formula	space group	method	result
La2Y3Ru2	C2/m	r2SCAN	unscreened Drude plasma energy 2.36 eV; lowest unscreened intraband plasma energy over electric-field directions 1.84 eV; energy of the lowest-lying plasmon 11.29 eV; percentage of solar radiation absorbed by an opaque slab 42 %; luminous transmittance of a 10 nm thick film 22 %; width of the hyperbolic frequency range 0.00 eV
CaAl2Si2	P63/mmc	r2SCAN	unscreened Drude plasma energy 2.11 eV; lowest unscreened intraband plasma energy over electric-field directions 1.98 eV; energy of the lowest-lying plasmon 14.57 eV; interband threshold energy Eib 0.57 eV; percentage of solar radiation absorbed by an opaque slab 58 %; luminous transmittance of a 10 nm thick film 28 %
orthorhombic Cu3 Pd1 Sr4	Pmm2	r2SCAN	unscreened Drude plasma energy 3.62 eV; lowest unscreened intraband plasma energy over electric-field directions 2.52 eV; energy of the lowest-lying plasmon 6.43 eV; plasmonic FOM (−Re ε/Im ε) at 633 nm 0.59; percentage of solar radiation absorbed by an opaque slab 42 %; luminous transmittance of a 10 nm thick film 44 %
monoclinic N6 Ta1 Ti5	C2/m	r2SCAN	unscreened Drude plasma energy 7.89 eV; lowest unscreened intraband plasma energy over electric-field directions 7.73 eV; energy of the lowest-lying plasmon 16.30 eV; plasmonic FOM (−Re ε/Im ε) at 633 nm 4.5; percentage of solar radiation absorbed by an opaque slab 18 %; luminous transmittance of a 10 nm thick film 63 %
monoclinic Ag2 Au3 Pd1	P2₁/m	r2SCAN	unscreened Drude plasma energy 6.58 eV; lowest unscreened intraband plasma energy over electric-field directions 6.02 eV; plasmonic FOM (−Re ε/Im ε) at 633 nm 0.82; percentage of solar radiation absorbed by an opaque slab 28 %; luminous transmittance of a 10 nm thick film 37 %; width of the hyperbolic frequency range 0.00 eV
TaSi	Immm	r2SCAN	unscreened Drude plasma energy 2.21 eV; lowest unscreened intraband plasma energy over electric-field directions 2.11 eV; energy of the lowest-lying plasmon 20.67 eV; percentage of solar radiation absorbed by an opaque slab 47 %; luminous transmittance of a 10 nm thick film 23 %; width of the hyperbolic frequency range 0.00 eV
tetragonal Ag1 Mn1 Pd2	P4/mmm	r2SCAN	unscreened Drude plasma energy 5.95 eV; lowest unscreened intraband plasma energy over electric-field directions 5.87 eV; percentage of solar radiation absorbed by an opaque slab 40 %; luminous transmittance of a 10 nm thick film 18 %; width of the hyperbolic frequency range 0.00 eV; ⟨ε2^inter⟩ (800–2500 nm) 9.2
cubic Au1 S8 Zr4	F4̄3m	r2SCAN	unscreened Drude plasma energy 2.22 eV; energy of the lowest-lying plasmon 0.73 eV; transparency window width above the plasmon energy 0.15 eV; percentage of solar radiation absorbed by an opaque slab 70 %; luminous transmittance of a 10 nm thick film 38 %; ⟨ε2^inter⟩ (800–2500 nm) 1.3
tetragonal Ba2 Ca2 F1 Sb2	I4/mmm	r2SCAN+rVV10	unscreened Drude plasma energy 1.34 eV; lowest unscreened intraband plasma energy over electric-field directions 1.12 eV; energy of the lowest-lying plasmon 9.48 eV; interband threshold energy Eib 0.41 eV; percentage of solar radiation absorbed by an opaque slab 71 %; luminous transmittance of a 10 nm thick film 53 %
orthorhombic Co1 Sn6 Y2	Cmmm	r2SCAN	unscreened Drude plasma energy 4.05 eV; lowest unscreened intraband plasma energy over electric-field directions 2.70 eV; energy of the lowest-lying plasmon 14.27 eV; percentage of solar radiation absorbed by an opaque slab 43 %; luminous transmittance of a 10 nm thick film 20 %; width of the hyperbolic frequency range 0.00 eV
orthorhombic La1 Mg2 Ni1	Cmcm	r2SCAN	unscreened Drude plasma energy 3.20 eV; lowest unscreened intraband plasma energy over electric-field directions 2.27 eV; energy of the lowest-lying plasmon 11.53 eV; plasmonic FOM (−Re ε/Im ε) at 633 nm 0.23; percentage of solar radiation absorbed by an opaque slab 38 %; luminous transmittance of a 10 nm thick film 21 %
tetragonal Ta1 Ti8	I4/mmm	r2SCAN	unscreened Drude plasma energy 4.98 eV; lowest unscreened intraband plasma energy over electric-field directions 4.90 eV; energy of the lowest-lying plasmon 17.80 eV; plasmonic FOM (−Re ε/Im ε) at 633 nm 0.05; percentage of solar radiation absorbed by an opaque slab 40 %; luminous transmittance of a 10 nm thick film 26 %
tetragonal Ga1 Pd9 Zr2	P4/mmm	r2SCAN	unscreened Drude plasma energy 2.95 eV; lowest unscreened intraband plasma energy over electric-field directions 2.72 eV; energy of the lowest-lying plasmon 9.41 eV; percentage of solar radiation absorbed by an opaque slab 43 %; luminous transmittance of a 10 nm thick film 11 %; width of the hyperbolic frequency range 0.00 eV
orthorhombic C1 O2 Ti6	Pnnm	r2SCAN	unscreened Drude plasma energy 2.17 eV; lowest unscreened intraband plasma energy over electric-field directions 1.75 eV; energy of the lowest-lying plasmon 15.31 eV; percentage of solar radiation absorbed by an opaque slab 47 %; luminous transmittance of a 10 nm thick film 25 %; width of the hyperbolic frequency range 0.00 eV
tetragonal In1 Ir1 Mg1 Ti1	P4mm	r2SCAN	unscreened Drude plasma energy 1.77 eV; lowest unscreened intraband plasma energy over electric-field directions 1.46 eV; energy of the lowest-lying plasmon 12.66 eV; percentage of solar radiation absorbed by an opaque slab 42 %; luminous transmittance of a 10 nm thick film 20 %; width of the hyperbolic frequency range 0.00 eV
tetragonal ordered NbGa₁.₅Al₁.₅	P4̄m2	r2SCAN	unscreened Drude plasma energy 1.63 eV; lowest unscreened intraband plasma energy over electric-field directions 1.14 eV; energy of the lowest-lying plasmon 17.09 eV; percentage of solar radiation absorbed by an opaque slab 49 %; luminous transmittance of a 10 nm thick film 19 %; width of the hyperbolic frequency range 0.00 eV
orthorhombic Ag5 Cu1 La6	Cmmm	r2SCAN	unscreened Drude plasma energy 4.44 eV; lowest unscreened intraband plasma energy over electric-field directions 4.28 eV; energy of the lowest-lying plasmon 10.65 eV; plasmonic FOM (−Re ε/Im ε) at 633 nm 0.26; percentage of solar radiation absorbed by an opaque slab 41 %; luminous transmittance of a 10 nm thick film 33 %
monoclinic Bi2 Se1 Sn1	P2₁/m	r2SCAN+rVV10	unscreened Drude plasma energy 4.71 eV; lowest unscreened intraband plasma energy over electric-field directions 1.03 eV; energy of the lowest-lying plasmon 14.85 eV; plasmonic FOM (−Re ε/Im ε) at 633 nm 0.02; percentage of solar radiation absorbed by an opaque slab 38 %; luminous transmittance of a 10 nm thick film 31 %
La6SiP2S3	C2/m	r2SCAN+rVV10	unscreened Drude plasma energy 3.63 eV; lowest unscreened intraband plasma energy over electric-field directions 3.56 eV; energy of the lowest-lying plasmon 12.00 eV; percentage of solar radiation absorbed by an opaque slab 66 %; luminous transmittance of a 10 nm thick film 62 %; width of the hyperbolic frequency range 0.00 eV
orthorhombic Nb2 Ru3 Zr1	Cmmm	r2SCAN	unscreened Drude plasma energy 4.96 eV; lowest unscreened intraband plasma energy over electric-field directions 3.78 eV; energy of the lowest-lying plasmon 11.36 eV; percentage of solar radiation absorbed by an opaque slab 40 %; luminous transmittance of a 10 nm thick film 15 %; width of the hyperbolic frequency range 0.00 eV
orthorhombic Au2 Ca3 Si3	Cmcm	r2SCAN	unscreened Drude plasma energy 3.12 eV; lowest unscreened intraband plasma energy over electric-field directions 1.63 eV; energy of the lowest-lying plasmon 13.67 eV; percentage of solar radiation absorbed by an opaque slab 52 %; luminous transmittance of a 10 nm thick film 28 %; width of the hyperbolic frequency range 0.00 eV
ZrNiRuZn	Pmmm	r2SCAN	unscreened Drude plasma energy 2.98 eV; lowest unscreened intraband plasma energy over electric-field directions 2.78 eV; energy of the lowest-lying plasmon 15.98 eV; percentage of solar radiation absorbed by an opaque slab 42 %; luminous transmittance of a 10 nm thick film 13 %; width of the hyperbolic frequency range 0.00 eV
orthorhombic Cu1 Ir6 Ti5	Immm	r2SCAN	unscreened Drude plasma energy 3.99 eV; lowest unscreened intraband plasma energy over electric-field directions 2.21 eV; energy of the lowest-lying plasmon 13.30 eV; percentage of solar radiation absorbed by an opaque slab 43 %; luminous transmittance of a 10 nm thick film 14 %; width of the hyperbolic frequency range 0.17 eV
monoclinic Mg6 Pd1 Zn5	P2/m	r2SCAN	unscreened Drude plasma energy 6.79 eV; lowest unscreened intraband plasma energy over electric-field directions 6.11 eV; energy of the lowest-lying plasmon 12.02 eV; plasmonic FOM (−Re ε/Im ε) at 633 nm 1.9; percentage of solar radiation absorbed by an opaque slab 16 %; luminous transmittance of a 10 nm thick film 21 %